Calculated properties

Formula	Space group	System	Method	Remark	Result
21R-SiC	-	Br$_{C}$ defect (site 1 of 7), 3.57% Br	DFT (r2SCAN)	-	lattice parameter along the a axis 3.106 Å; cell length c 53.47 Å; mean distance between the dopant and its 4 nearest neighbours 2.418 Å; atomic volume change ΔΩ/Ω$_{0}$ 2.908 %
Sc2S3	Fddd	-	hybrid DFT (HSE06)	-	lattice parameter along the a axis 7.417 Å; b lattice parameter 10.41 Å; cell length c 22.09 Å
Sc3CoCu2	Cmmm	W substituting for Sc (8-fold site), 16.7% W	DFT-PBEsol	-	D(E) averaged from about 0.4 eV below to about 0.4 eV above E$_{F}$ 0.819 states/eV per atom; total magnetization of the cell 0.000 μ_B; largest on-site spin moment 0.000 μ_B
Pd2AuBi	-	(110) film, about 9 Å thick, with Pt for the outermost Au	hybrid DFT (HSE06)	-	calculated band gap E$_{g}$ 0.00 eV
CoTeBr	Pmmn	neutral Br vacancy, 24-atom cell	rVV10	doubtful	total magnetization of the cell 0.156 μ_B
thortveitite-type Sc$_{2}$Ge$_{2}$O$_{7}$	-	Ce$_{Sc}$ defect, 1 in 6	DD-RSH-CAM	doubtful	calculated width of the largest electronic gap close to E$_{F}$ 6.385 eV
Sc2SbS	Pnma	-	DFT (r2SCAN)	-	D(E) averaged from about 0.4 eV below to about 0.4 eV above E$_{F}$ 0.435 states/eV per atom
RbNiBr3	P63/mmc	-	PBEsol+DMFT	not the ground state	largest long-lived d-shell local moment in the paramagnetic state 1.874 μ_B; largest instantaneous d-shell magnetic moment 1.908 μ_B